When the (1 1 0) facet of tetragonal intermetallic Fe2PtAu in P4/mmm (3.8 Å slab) is calculated with PBEsol+DMFT, the largest persistent d-electron local moment in the paramagnet is 2.862 Bohr magnetons and the largest unscreened (instantaneous) d-shell local moment is 2.976 Bohr magnetons.